First-principles data

Q: What does rVV10 give for a (001) slab of InYN2 (space group No. 141) (film thickness 9.4 Å) (remark: doubtful: it includes the strain energy of another functional's geometry)?
A: The surface energy is 1.2 J/m².

Q: What does MACE-MPA-0 (machine-learned potential) give for Sc2In2AlN5 (space group C2/m)?
A: The formation energy is -0.8 eV per atom.